Y-Rh-Ga compound Y<sub>3</sub>Rh<sub>2</sub>Ga (space group P4/mmm, tetragonal) | r²SCAN | N(E<sub>F</sub>) 0.47 per eV per atom
yttrium nickel phosphide YNi<sub>2</sub>P<sub>2</sub> (space group I4/mmm, tetragonal) | r²SCAN | N(E<sub>F</sub>) 0.30 per eV per atom
Li-Mg-Ga compound LiMg<sub>2</sub>Ga (space group Fm-3m, cubic) | r²SCAN | N(E<sub>F</sub>) 0.22 per eV per atom
CoZn7 (space group Fm-3m) | r²SCAN | N(E<sub>F</sub>) 0.39 per eV per atom
calcium gold germanide Ca<sub>3</sub>Au<sub>2</sub>Ge<sub>4</sub> (space group C2/m, monoclinic) | r²SCAN | N(E<sub>F</sub>) 0.40 per eV per atom
barium yttrium titanium oxide Ba<sub>3</sub>YTi<sub>2</sub>O<sub>9</sub> (space group P-3m1, trigonal) | r²SCAN | N(E<sub>F</sub>) 0.33 per eV per atom
CsPdHg3 (space group Pm-3m) | r²SCAN | N(E<sub>F</sub>) 0.36 per eV per atom
La-Ir-Al compound La<sub>3</sub>Ir<sub>2</sub>Al<sub>4</sub> (space group C2/m, monoclinic) | r²SCAN | N(E<sub>F</sub>) 0.63 per eV per atom
Cu4AuSb (space group F-43m) | r²SCAN | N(E<sub>F</sub>) 0.19 per eV per atom
Ti-Mn-Ir compound Ti<sub>6</sub>MnIr<sub>5</sub> (space group Cmmm, orthorhombic) | r²SCAN | N(E<sub>F</sub>) 0.73 per eV per atom
La2AuZn16 (space group R3m) | r²SCAN | N(E<sub>F</sub>) 0.28 per eV per atom
LaZn<sub>2</sub>AsN (space group Cmcm, orthorhombic) | r²SCAN | N(E<sub>F</sub>) 0.14 per eV per atom